With r2SCAN+U, we obtain for tetragonal MnRhSnO6 (P42nm) a hole mass (in the ab plane) of 3.1 m_e and a hole mass (along c) of 15 m_e. Calculations on orthorhombic La2SeS2 (Immm) with r2SCAN+rVV10 shifted to the HSE06 gap yield an onset of direct absorption at 1 per μm of 3.29 eV, a calculated onset above band gap of 0.31 eV, an onset of direct absorption at 10 per μm of 3.53 eV, a direct absorption at 589 nm of 0.00 per μm and an efficiency of an ideal solar cell 0.5 μm thick by direct absorption of 2.1 %.